Calculated properties

Cs2AgSb in Cmcm, start: HSE06
functional: GW (G0W0 from HSE06)
computed band-gap energy: 2.27 eV

BaGa3Te4 in R-3m
functional: r2SCAN+rVV10
computed band-gap energy: 1.16 eV